| crystal | case | method | remark | principal ⁶³Cu hyperfine value (smallest in size) [MHz] | principal ⁶³Cu hyperfine value (middle in size) [MHz] | principal ⁶³Cu hyperfine value (largest in size) [MHz] | core-polarization part of the isotropic ⁶³Cu hyperfine coupling [MHz] |
|---|---|---|---|---|---|---|---|
| ZnO | substitutional Cu impurity at the Zn site paired with a substitutional Mg impurity at the Zn site (CuZn–MgZn), charge 0, spin 1/2, about C1 symmetry, nucleus: Cu with 4 O at 1.89 to 2.04 Å, part of the defect and with the most spin | HSE | transition-metal guests' couplings missed their lab check; much of the isotropic part may be the PAW potential's error; the orbital term is left out, and may be large | -317 | 350 | -692 | -247 |